1. diamond cubic Si (Fd-3m), Sn on Si's site next to interstitial C, charge -1, Cs symmetry: PBEsol at r2SCAN's lattice (remark: the defect has a further local mode, which wasn't calculated) ⟨d(C–Si)⟩ (defect C, 3 neighbors, 64-site cell, 1 k-point) 1.785 Å